Simulation summary

DFT-PBE predicts that AlIn6Sb7 [R3] ((0001) biaxial strain, ε = -1.2%) has a strain along the (0001) plane normal of 0.707 %.

DFT-PBEsol gives CuGaSe2 (CGSe) [P63/mmc] ((0001) biaxial strain, ε = +1.5%) a strain along the (0001) plane normal of -0.517 %.

DFT-PBEsol gives AlIn2Sc2N5 [R3m] ((0001) biaxial strain, ε = -0.8%) a strain along the (0001) plane normal of 0.386 %.

DFT-PBE predicts that AlGaN2 [P3m1] ((0001) biaxial strain, ε = -3.6%) has a strain along the (0001) plane normal of 1.692 %.

DFT-r2SCAN predicts that TaW2Mo3C6 [P3m1] (-0.75% biaxial strain in the (0001) plane) has a strain along the (0001) plane normal of 0.275 %.

PBE+D3(BJ) gives Sn2SSe3 [P-3m1] ((0001) biaxial strain, ε = +3%) a strain along the (0001) plane normal of -3.702 %.

DFT-PBE gives Sn2Si4C5Ge [P3m1] (+3% biaxial strain in the (0001) plane) a strain along the (0001) plane normal of -0.957 %.

PBE+D3(BJ) gives V2Hf3Se10 [P-3m1] ((0001) biaxial strain, ε = -3%) a strain along the (0001) plane normal of 1.808 %.

DFT-PBE gives GaIn2ScO6 [R3] ((0001) biaxial strain, ε = -1%) a strain along the (0001) plane normal of 0.935 %.

PBE+D3(BJ) gives Sb2STe2 [R3m] ((0001) biaxial strain, ε = +2.25%) a strain along the (0001) plane normal of -2.564 %.

DFT-PBE gives Zn2Sc2CP2 [P-6m2] ((0001) biaxial strain, ε = -2.4%) a strain along the (0001) plane normal of 0.721 %.

rev-vdW-DF2 gives Mo2SSe2Te [P3m1] (+1% biaxial strain in the (0001) plane) a strain along the (0001) plane normal of -0.453 %.